DFT results

compound & symmetry & system & functional & remark & result & experimental value \\
\hline
L12 Fe3Ga & Pm-3m & - & GGA-PBEsol & - & electronic density of states near the Fermi level (within about 0.4 eV) 0.691 states/eV per atom; near-EF spin polarization -12.26 %; maximum local spin moment 2.342 Bohr magnetons & Fe3Ga (Fm-3m): ordered moment = 1.5 μB (for Fe, 298 K, site A) \\
ZrRh3Ge2 & P6_3/mmc, #194 & neutral O at an interstitial site (O_i), 36-atom supercell & HSE06 hybrid DFT & - & electronic density of states near the Fermi level (within about 0.4 eV) 0.242 states/eV per atom & - \\
Co3NiCu3 & R3m & (11-20) surface, 3.7 Å film & r2SCAN meta-GGA & - & surface energy 2.23 J m⁻² & - \\
CsScCdBr6 & P312, #149 & (11-20) surface plane, slab thickness = 10.5 Å & GGA-PBEsol & - & ionisation energy 6.78 eV & - \\
BeZn2SeTe2 & P3m1, #156 & (11-20) surface plane, slab thickness = 6.1 Å & BEEF-vdW & doubtful: it includes the strain energy of another functional's geometry & surface energy 0.33 J m⁻² & - \\
PdCu8 & - & (100)-oriented film, t_film ≈ 12 Å, surface ∥ parent {110}_cubic, outermost Cu → Ag & r2SCAN meta-GGA & - & workfunction 4.18 eV & - \\
In4GaAl3P8 & Pm, #6 & neutral Al vacancy (V_Al) (site 1 of 3), 32-atom supercell, elemental reference states & r2SCAN+rVV10 & - & E_f 5.06 eV & - \\
ZnIn2GeO6 & R3, #146 & In-site Mg (Mg_In) (site 1 of 2), substitution level 1/8 & DSH & - & total spin moment per cell 1 Bohr magnetons & - \\